DFT results

Formula; Space group; Method; Result
YCm5N6; C2/m; r²SCAN; on-site magnetic moment m_Y 0.06 μB
CsCdP3O9; Pnma; r²SCAN; "E above hull 0.0 meV per atom; cohesive energy of the solid 4.97 eV/atom; density 3.48 g cm⁻³"
Hf4Ti3; P63/m; r²SCAN; "closest Ti–Ti contact distance 2.92 Å; Hf–Ti nearest-neighbor distance 2.96 Å; closest Hf–Hf contact distance 3.05 Å"
BaGaAlTe4; P4/nbm; r2SCAN+rVV10 shifted to the HSE06 gap; "n⊥c (λ = 589 nm) 2.87; index of refraction for c-polarized light (589 nm) 3.15"
RbAg2IBr2; P21/m; r2SCAN+rVV10; "electric field gradient Vzz at Rb 1.93 ×10²¹ V/m²; EFG asymmetry parameter η at the Rb site 0.01; Rb quadrupolar coupling magnitude 6.24 MHz; highest zero-field quadrupole resonance frequency of the Rb nuclei 3.12 MHz; electric field gradient Vzz at Ag 3.16 ×10²¹ V/m²; EFG asymmetry parameter η at the Ag site 0.68"
Rb6SrBr8; R-3; HSE; theoretical energy gap 5.3 eV
Na2CeNpBr8; P-1; r2SCAN+U; "on-site magnetic moment m_Ce 1.01 μB; on-site magnetic moment m_Np 3.74 μB"
Ba2SrTi3O9; Cmm2; r²SCAN; energy separation between the two highest valence bands 0.13 eV
GeTeSe; Immm; HSE; theoretical energy gap 0.0 eV
Na2NpPuN4; P2/m; r2SCAN shifted to the HSE06 gap; "n(589 nm) nearly ⊥ bc 2.49; n(589 nm) at 3° from c 3.49; refractive index along the b axis at 589 nm 3.55"
Mg2RhAu4; I4/mmm; r²SCAN; "reflectivity (450 nm) 58 %; reflectivity (550 nm) 52 %; reflectivity (633 nm) 60 %; reflectivity (650 nm) 61 %"
Nd2RhSi3; P6/mmm; r²SCAN; cell volume per atom 21 Å³ per atom
Sr3Al2HfO8; P-3m1; r²SCAN; "Hf quadrupolar coupling magnitude 720 MHz; highest zero-field quadrupole resonance frequency of the Hf nuclei 154 MHz"
TbNi2B2C; I4/mmm; r²SCAN; "B quadrupolar coupling magnitude 1.19 MHz; highest zero-field quadrupole resonance frequency of the B nuclei 0.597 MHz; electric field gradient Vzz at C -1.71 ×10²¹ V/m²; EFG asymmetry parameter η at the C site 0.00"
trititanium pentaoxide (Ti3O5); P2/c; r2SCAN+U; "band-gap shift per unit pressure -10.5 meV/GPa; theoretical slope of Eg versus the natural logarithm of volume 2.03 eV; theoretical aV (lowest direct gap) 1.92 eV; logarithmic derivative of the magnetic moment with respect to volume 0.64; incompressibility K 193 GPa"
Sc3PtIn2; Cmmm; r²SCAN; "N_3d(EF) of Sc in states/(eV·Sc atom) 0.86; N_5d(EF) of Pt in states/(eV·Pt atom) 0.22; N_5s(EF) of In in states/(eV·In atom) 0.037; N_5p(EF) of In in states/(eV·In atom) 0.28"